At the r2SCAN meta-GGA level, MnCoB3 (Cmcm) shows a TDDFT absorption depth at 30.4 nm of 22.6 nm, a TDDFT absorption depth at 58.4 nm of 6.0 nm, a reflectivity at 30.4 nm (TDDFT) of 1.16 % and a reflectivity at 58.4 nm (TDDFT) of 35.3 %.

At the r2SCAN, of the electrons alone, at long wavelengths level, NaErTi2O6 (Pmn21) shows a linear birefringence of 0.101 and a refractive index of 2.350.

According to Meep, on r2SCAN with the gap of HSE06, BiO₄Sc (P2/c) has a metalens zone efficiency at 365 nm of 23.2 %.

At the r2SCAN meta-GGA level, Ga₂O₅Sr₂ (100) (Pbca) shows an ionization potential of 4.88 eV.

According to Boltzmann equation in PET-OMat, on a structure that the potential relaxed and DFT didn't, copper iodate (P2₁) (temperature: 300) (remark: without scattering by spins) has an average phonon thermal conductivity at room temperature from Boltzmann transport with an ML potential of 1.24 W/(m·K), a lattice thermal conductivity (LTC) along the highest-LTC direction, MLFF-based BTE, 300 K of 1.68 W/(m·K), a lowest directional lattice thermal conductivity at room temperature from the Boltzmann transport equation with a machine-learning interatomic potential of 0.96 W/(m·K), a max-to-min anisotropy ratio of the phonon thermal conductivity at room temperature from BTE calculations with a machine-learned force field of 1.75, an isotropic average of κl at room temperature in the absence of isotopic disorder (MLFF-based Boltzmann transport calculation) of 1.25 W/(m·K) and a BTE-calculated a-axis lattice thermal conductivity κL at room temperature using a machine learning potential (MLP) of 1.42 W/(m·K).

At the r2SCAN meta-GGA level, Ga₅MnV (Cmmm) shows a largest local moment of 3.01 μB, a spontaneous magnetization of 0.33 T, an absolute value of the spin polarization at EF of 16 % and an energy change from FM to the most stable non-FM ordering of 10 meV per magnetic atom.

At the anisotropic Eliashberg theory in r2SCAN level, Al₅Li₅Sr₂ (P6̄m2) (spin-orbit: if heavy) shows a superconducting transition temperature from anisotropic Eliashberg theory in r2SCAN, including any correction for spin-orbit coupling of 0.0 K.

At the r2SCAN meta-GGA level, Ga₃O₇SmSr (Cmm2) (remark: 4f moments left out) shows a magnetic moment of 0.00 μB per atom.

At the HSE06 hybrid DFT level, Cu2MgSiSe3S (Cm) shows a theoretical band gap of 2.27 eV.

At the r2SCAN meta-GGA level, Cs₂Te₃ (011) (Pnma) shows an ionization potential of 3.56 eV.

At the Meep, on r2SCAN with the gap of HSE06 level, Al₃BN₄ (Cm) shows a metalens zone efficiency at 532 nm of 30.6 %.

According to HSE06+D3, stannite CdCu₂SiTe₄ has a theoretical band gap of 1.42 eV.

According to r2SCAN meta-GGA, Au₄PdSr (101̄1) (P6̄m2) has a surface formation energy of 1.04 J m⁻².

At the r2SCAN meta-GGA level, Bi₃Ni₂ (R3̄c) shows a calculated density of 11.15 g cm⁻³, an energy of cohesion of 3.20 eV/atom and a total density of states (TDOS) at EF of 0.55 per eV per atom.

At the r2SCAN+rVV10 level, La₄OZn₂ (I4/mmm) shows an average volume per atom of 26.6 A^3/atom.

At the r2SCAN meta-GGA level, Ba₃Mg₂O₁₂SrTe₂ (R3m) shows a calculated density of 6.28 g cm⁻³, an E_hull (compound itself excluded from the hull) of 5 meV/atom and an energy of cohesion of 5.02 eV/atom.

According to HSE06 hybrid DFT, hexagonal cadmium selenide has a theoretical smallest direct band-gap energy Eg,dir of 1.58 eV. Experimentally, CdSe (P63mc) has a band gap of 1.74 eV (300 K).

At the r2SCAN meta-GGA level, Ba₄Ce₂In₂O₁₁ (Pm) shows a magnetic moment of 0.00 μB per atom.

At the r2SCAN meta-GGA level, Hf₅Sb₂SnZn (Cmcm) shows an electrical resistivity due to phonon scattering at room temperature in the direction of highest conductivity, calculated with r²SCAN of 18.70 μΩ-cm, a maximum-to-minimum directional resistivity ratio from the r²SCAN functional of 3.54, a phonon-limited resistivity at 77 K from the Ziman formula (r2SCAN) of 6.71 μΩ-cm, a temperature coefficient of the phonon-limited resistivity at room temperature in r2SCAN of 0.349 % per K, a r2SCAN Drude scattering time τ at room temperature of 13.7 fs and an unscreened plasma frequency ωp from the r²SCAN functional of 3.19 eV.

At the phonons at Γ and the response to a field (r2SCAN+rVV10) level, Rb2SnP2 (Ibam) shows an ε_static as supplied to AMSET of 10.1 and an effective polar optical phonon energy of 20 meV.

According to HSEsol, Al₂InN₃ (Cmc2₁) has a theoretical smallest direct band-gap energy Eg,dir of 3.61 eV, a theoretical energy gap including spin-orbit interaction of 3.61 eV, a calculated density of 5.02 g cm⁻³ and an E_hull (compound itself excluded from the hull) of 5 meV/atom.

According to HSE06 hybrid DFT, AgCuSiTe₄Zn (I4̄) has a theoretical smallest direct band-gap energy Eg,dir of 1.66 eV and a theoretical energy gap including spin-orbit interaction of 1.44 eV.

At the HSE06 hybrid DFT level, AsN₉ (P2₁/c) shows a theoretical band gap of 4.83 eV.

According to AMSET without the carriers' screening of phonons (r2SCAN's bands fitted to HSE06's, with spin-orbit coupling), HfSnS3 (Pnma) has a relative contribution of polar optical phonons to hole scattering in the pure crystal at 900 K of 95 %, an AMSET peak σS² along the most favorable axis divided by σS² along the least favorable axis at equal p-type doping and 900 K of 2.5, a doping-optimised p-type AMSET power factor along the most favourable axis at 900 K of 5.6 μW/(cm K²), an AMSET-predicted p-type electrical conductivity at a carrier density of 10¹⁹ cm⁻³ and T = 900 K of 7 S/cm and a μp from AMSET at 900 K and 10¹⁹ holes/cm³ of 4 cm²/Vs.